Task: estimate the CCSD(T)//ωB97X-D3(BJ) result for the gas-phase oxidative addition Ir(MeCp) + H2S → IrH(MeCp)(SH) (remark: the same calculation in ωB97M-V missed its lab check on activation energies; strong spin-orbit coupling is left out; its basis overbinds saddles with such heavy atoms, so the barrier is probably too low).
Answer: activation enthalpy at 298 K relative to the separated reactants on the singlet surface -143.8 kJ mol⁻¹

Task: estimate the PW6B95-D3(BJ)//ωB97X-D3(BJ) result for the ligand-exchange reaction Ir(acac)(CO)<sub>2</sub> + GeH<sub>4</sub> → IrH(CO)<sub>2</sub> + GeH<sub>3</sub>OC(CH<sub>3</sub>)(CHC(CH<sub>3</sub>)(O)) in the gas phase (acac: acetylacetonate) (remark: not checked against measurements; the saddle lies below the separated products).
Answer: activation enthalpy at 298 K relative to the separated reactants on the singlet surface 126.1 kJ mol⁻¹

Task: estimate the r2SCAN-D4//ωB97X-D3(BJ) result for the gas-phase protolysis ScCp2Cl + HCOOH → Sc(HCOO)CpCl + CpH (remark: the same calculation in ωB97M-V missed its lab check on activation energies).
Answer: activation enthalpy at 298 K relative to the separated reactants on the singlet surface -39.8 kJ mol⁻¹

Task: estimate the PW6B95-D3(BJ)//ωB97X-D3(BJ) result for the reaction of GeH(NH<sub>2</sub>)<sub>3</sub> with NH<sub>3</sub> to form Ge(NH<sub>2</sub>)<sub>4</sub> and H<sub>2</sub> in the gas phase (remark: the same calculation in ωB97M-V missed its lab check on activation energies).
Answer: activation enthalpy at 298 K relative to the separated reactants on the singlet surface 155.8 kJ mol⁻¹

Task: estimate the ωB97M-V//ωB97X-D3(BJ) result for the gas-phase protolysis of the Rh–Cp bond in Rh(CH2CHCHCH2)Cp by HI, giving Rh(CH<sub>2</sub>CHCHCH<sub>2</sub>)I + CpH (remark: this method missed its lab check on activation energies; the saddle lies below the separated products).
Answer: activation enthalpy at 298 K relative to the separated reactants on the singlet surface 66.8 kJ mol⁻¹

Task: estimate the ωB97M-V//ωB97X-D3(BJ) result for the gas-phase reaction between SiH(CH<sub>3</sub>)<sub>3</sub> and SiF<sub>2</sub> yielding the insertion product CH<sub>3</sub>Si(CH<sub>3</sub>)<sub>2</sub>SiHF<sub>2</sub> (remark: this method missed its lab check on activation energies).
Answer: activation enthalpy at 298 K relative to the separated reactants on the singlet surface 100.8 kJ mol⁻¹

Q: What does ωB97M-V//ωB97X-D3(BJ) give for the gas-phase protolysis Rh(Me-amd)(CO)<sub>2</sub> + CH<sub>3</sub>SH → Rh(CH<sub>3</sub>S)(CO)<sub>2</sub> + HMe-amd (HMe-amd: N,N'-dimethylacetamidine, Me-amd: N,N'-dimethylacetamidinate) (remark: this method missed its lab check on activation energies; the saddle lies below the separated products)?
A: The activation enthalpy at 298 K relative to the separated reactants on the singlet surface is 17.5 kJ mol⁻¹.

Task: estimate the CCSD(T)//ωB97X-D3(BJ) result for the reaction of W(NH<sub>2</sub>)Cl<sub>4</sub> with NH<sub>3</sub> to form W(NH<sub>2</sub>)<sub>2</sub>Cl<sub>3</sub> and HCl in the gas phase (remark: the same calculation in ωB97M-V missed its lab check on activation energies; strong spin-orbit coupling is left out; its basis overbinds saddles with such heavy atoms, so the barrier is probably too low).
Answer: enthalpy of the doublet transition state relative to the separated reactants at 298 K 19.8 kJ mol⁻¹

Q: What does PBE0-D3(BJ)//ωB97X-D3(BJ) give for the gas-phase protolysis MoO2Cl2 + PH3 → MoO2(PH2)Cl + HCl (remark: the same calculation in ωB97M-V missed its lab check on activation energies)?
A: The activation enthalpy at 298 K relative to the separated reactants on the singlet surface is 101.2 kJ mol⁻¹.

Q: What does PW6B95-D3(BJ)//ωB97X-D3(BJ) give for the gas-phase abstraction Co(Me-amd)2 + OH → Co(CH3NC(CH2)NCH3)(Me-amd) + H2O (Me-amd: N,N'-dimethylacetamidinate) (remark: the same calculation in ωB97M-V missed its lab check on activation energies)?
A: The activation enthalpy at 298 K (from separated reactants, quintet path) is -42.5 kJ/mol.

Q: What does PBE0-D3(BJ)//ωB97X-D3(BJ) give for the homogeneous gas-phase step Rh(Me-amd)(CO)<sub>2</sub> + O ⟶ Rh(CH<sub>3</sub>NC(CH<sub>2</sub>)NCH<sub>3</sub>)(CO)<sub>2</sub> + OH, with Me-amd = N,N'-dimethylacetamidinate (Me-amd: N,N'-dimethylacetamidinate) (remark: the same calculation in ωB97M-V missed its lab check on activation energies; the saddle lies below the separated products)?
A: The enthalpy barrier at 298 K with respect to the free reactants on the triplet potential energy surface is -35.7 kJ mol⁻¹.

Task: estimate the r2SCAN-D4//ωB97X-D3(BJ) result for the gas-phase protolysis Ti(N(CH3)2)3Cp + HCOOH → Ti(N(CH3)2)3(HCOO) + CpH (remark: the same calculation in ωB97M-V missed its lab check on activation energies; part of the path wasn't followed, so the barrier may be higher).
Answer: activation enthalpy at 298 K relative to the separated reactants on the singlet surface 42.0 kJ mol⁻¹

Task: estimate the PBE0-D3(BJ)//ωB97X-D3(BJ) result for NbI<sub>5</sub> + SiH(CH<sub>3</sub>)<sub>3</sub> → NbHI<sub>4</sub> + SiI(CH<sub>3</sub>)<sub>3</sub> (gas-phase ligand exchange) (remark: not checked against measurements).
Answer: activation enthalpy at 298 K relative to the separated reactants on the singlet surface 20.9 kJ mol⁻¹

Task: estimate the CCSD(T)//ωB97X-D3(BJ) result for the reaction of GeH<sub>4</sub> with PH<sub>3</sub> to form GeH<sub>3</sub>PH<sub>2</sub> and H<sub>2</sub> in the gas phase (remark: the same calculation in ωB97M-V missed its lab check on activation energies; its basis overbinds saddles with such heavy atoms, so the barrier is probably too low).
Answer: activation enthalpy at 298 K relative to the separated reactants on the singlet surface 260.3 kJ mol⁻¹

Task: estimate the PW6B95-D3(BJ)//ωB97X-D3(BJ) result for the reaction of SnCl<sub>4</sub> with CH<sub>3</sub>CH<sub>2</sub>OH to form Sn(CH<sub>3</sub>CH<sub>2</sub>O)Cl<sub>3</sub> and HCl in the gas phase (remark: the same calculation in ωB97M-V missed its lab check on activation energies; the saddle lies below the separated products).
Answer: activation enthalpy at 298 K relative to the separated reactants on the singlet surface 43.5 kJ mol⁻¹

Task: estimate the r2SCAN-D4//ωB97X-D3(BJ) result for the gas-phase abstraction Sc(Me-amd)Cp2 + H → Sc(CH3NC(CH2)NCH3)Cp2 + H2 (Me-amd: N,N'-dimethylacetamidinate) (remark: the same calculation in ωB97M-V missed its lab check on activation energies).
Answer: enthalpy of the doublet transition state relative to the separated reactants at 298 K -1.2 kJ mol⁻¹

Q: What does PBE0-D3(BJ)//ωB97X-D3(BJ) give for the gas-phase protolysis MoCl5 + HBr → MoBrCl4 + HCl (remark: the same calculation in ωB97M-V missed its lab check on activation energies)?
A: The enthalpy of the doublet transition state relative to the separated reactants at 298 K is 4.5 kJ mol⁻¹.

Q: What does PW6B95-D3(BJ)//ωB97X-D3(BJ) give for the reaction of MoOCl<sub>2</sub>I<sub>2</sub> with HI to form MoOClI<sub>3</sub> and HCl in the gas phase (remark: the same calculation in ωB97M-V missed its lab check on activation energies)?
A: The activation enthalpy at 298 K relative to the separated reactants on the singlet surface is 26.6 kJ mol⁻¹.

Task: estimate the r2SCAN-D4//ωB97X-D3(BJ) result for the gas-phase silylation reaction InF<sub>3</sub> + SiH<sub>2</sub>Cl<sub>2</sub> → In(SiHCl<sub>2</sub>)F<sub>2</sub> + HF (remark: not checked against measurements).
Answer: activation enthalpy at 298 K relative to the separated reactants on the singlet surface 69.4 kJ mol⁻¹

Task: estimate the r2SCAN-D4//ωB97X-D3(BJ) result for the gas-phase reaction MoCp2 + C6H5OH → MoH(OC6H5)Cp2 (second reactant: a molecular model of a phenolic hydroxyl; surface modeled: an oxidised carbon mask, or a resist) (remark: not checked against measurements).
Answer: enthalpy barrier at 298 K with respect to the free reactants on the triplet potential energy surface 52.8 kJ mol⁻¹

Task: estimate the ωB97M-V//ωB97X-D3(BJ) result for the gas-phase ligand exchange Cu(P(CH3)3)(acac) + BH3 → CuH(P(CH3)3) + BH2OC(CH3)(CHC(CH3)(O)) (acac: acetylacetonate) (remark: not checked against measurements).
Answer: activation enthalpy at 298 K relative to the separated reactants on the singlet surface 8.3 kJ mol⁻¹

Q: What does ωB97M-V//ωB97X-D3(BJ) give for the gas-phase reaction between Si(CH<sub>3</sub>)<sub>4</sub> and SiF<sub>2</sub> yielding the insertion product CH<sub>3</sub>Si(CH<sub>3</sub>)<sub>2</sub>SiF<sub>2</sub>CH<sub>3</sub> (remark: this method missed its lab check on activation energies)?
A: The activation enthalpy at 298 K relative to the separated reactants on the singlet surface is 141.5 kJ mol⁻¹.

Q: What does ωB97M-V//ωB97X-D3(BJ) give for the gas-phase abstraction Ru(acac)2(CO)2 + OH → Ru(CH3C(O)CHC(CH2)O)(acac)(CO)2 + H2O (acac: acetylacetonate) (remark: this method missed its lab check on activation energies)?
A: The enthalpy of the doublet transition state relative to the separated reactants at 298 K is -10.9 kJ mol⁻¹.

Q: What does r2SCAN-D4//ωB97X-D3(BJ) give for the gas-phase abstraction Rh(EtCp)(CO)2 + O → Rh(cyclo[C(CHCH3)CHCHCHCH])(CO)2 + OH (remark: the same calculation in ωB97M-V missed its lab check on activation energies)?
A: The enthalpy barrier at 298 K with respect to the free reactants on the triplet potential energy surface is -86.6 kJ mol⁻¹.

Q: What does CCSD(T)//ωB97X-D3(BJ) give for the gas-phase protolysis TiBr4 + CH3SH → Ti(CH3S)Br3 + HBr (remark: the same calculation in ωB97M-V missed its lab check on activation energies; its basis overbinds saddles with such heavy atoms, so the barrier is probably too low)?
A: The activation enthalpy at 298 K relative to the separated reactants on the singlet surface is 78.2 kJ mol⁻¹.

Task: estimate the PW6B95-D3(BJ)//ωB97X-D3(BJ) result for the gas-phase protonolysis AlH(CH<sub>3</sub>)<sub>2</sub> + HN(CH<sub>3</sub>)<sub>2</sub> → AlH(N(CH<sub>3</sub>)<sub>2</sub>)(CH<sub>3</sub>) + CH<sub>4</sub> (remark: the same calculation in ωB97M-V missed its lab check on activation energies).
Answer: activation enthalpy at 298 K relative to the separated reactants on the singlet surface 7.8 kJ mol⁻¹

Q: What does ωB97M-V//ωB97X-D3(BJ) give for the gas-phase ligand exchange GaH2(C2H5) + SiH4 → GaH3 + SiH3CH2CH3 (remark: not checked against measurements)?
A: The activation enthalpy at 298 K relative to the separated reactants on the singlet surface is 110.6 kJ mol⁻¹.

Task: estimate the ωB97M-V//ωB97X-D3(BJ) result for the reaction of B(CH<sub>3</sub>)<sub>3</sub> with CH<sub>3</sub>CH<sub>2</sub>OH to form B(CH<sub>3</sub>)<sub>2</sub>(OCH<sub>2</sub>CH<sub>3</sub>) and CH<sub>4</sub> in the gas phase (remark: this method missed its lab check on activation energies).
Answer: activation enthalpy at 298 K relative to the separated reactants on the singlet surface 76.9 kJ mol⁻¹

Q: What does CCSD(T)//ωB97X-D3(BJ) give for the gas-phase protolysis SiF(NH2)3 + NH3 → Si(NH2)4 + HF (remark: the same calculation in ωB97M-V missed its lab check on activation energies; part of the path wasn't followed, so the barrier may be higher)?
A: The activation enthalpy at 298 K relative to the separated reactants on the singlet surface is 103.5 kJ mol⁻¹.

Task: estimate the PW6B95-D3(BJ)//ωB97X-D3(BJ) result for the gas-phase protolysis Ti(CH<sub>3</sub>CH(CH<sub>3</sub>)O)4 + CH<sub>3</sub>OH → Ti(CH<sub>3</sub>CH(CH<sub>3</sub>)O)3(CH<sub>3</sub>O) + CH<sub>3</sub>CH(CH<sub>3</sub>)OH (remark: the same calculation in ωB97M-V missed its lab check on activation energies).
Answer: activation enthalpy at 298 K relative to the separated reactants on the singlet surface 9.3 kJ mol⁻¹

Task: estimate the ωB97M-V//ωB97X-D3(BJ) result for the reaction of In(CH<sub>3</sub>O)<sub>2</sub>(CH<sub>3</sub>) with CH<sub>3</sub>OH to form In(CH<sub>3</sub>O)<sub>3</sub> and CH<sub>4</sub> in the gas phase (remark: this method missed its lab check on activation energies).
Answer: activation enthalpy at 298 K relative to the separated reactants on the singlet surface 73.6 kJ mol⁻¹

Task: estimate the PBE0-D3(BJ)//ωB97X-D3(BJ) result for the gas-phase ligand exchange Al(CH3)2Cl + Si(CH3)3(N(CH3)2) → Al(N(CH3)2)(CH3)2 + SiCl(CH3)3 (remark: not checked against measurements).
Answer: activation enthalpy at 298 K relative to the separated reactants on the singlet surface 27.2 kJ mol⁻¹